compound & space group & case & functional & distance from the Au atom to its nearest neighbour, Mg (charge -1) [Å] \\
\hline
rutile MgF2 & P42/mnm & gold interstitial (Au_{i}) & DD-RSH-CAM & 2.50 \\